Simulation summary

## clean NiAl(110), N atom (bonded to 2 C and Hf; one of 2 alike) of intact adsorbed HfCp(NMe2)3, surface coverage 1.08 nm⁻²
PBEsol ΔSCF on r2SCAN+rVV10 geometries results
remark: not checked against measurements; the hole is probably overscreened in this small cell; a charge-transfer final state, so the main line may lie higher
N 1s XPS chemical shift vs. gas-phase Hf(C5H5)[N(CH3)2]3 (N bonded to 2 C and Hf) after adding the surface's pre-adsorption work function: 1.08 eV